Calculated properties

According to rev-vdW-DF2, CH₃CH₂CH₂ adsorbed on the Mo/N-terminated (001) surface of β-Mo₂N has a shortest bond from adsorbate C to surface Mo of 2.22 Å, a shortest bond from adsorbate H to surface Mo of 2.10 Å, a longest C-C bond length within the adsorbate of 1.53 Å and a C-H bond length within the adsorbate of 1.14 Å.

At the rev-vdW-DF2 level, CH₃CH₂C(C)O adsorbed on the Mo(321) surface shows a shortest bond from adsorbate C to surface Mo of 2.13 Å, a shortest bond from adsorbate O to surface Mo of 2.08 Å, a longest C-C bond length within the adsorbate of 1.54 Å and a C-O bond length within the adsorbate of 1.39 Å.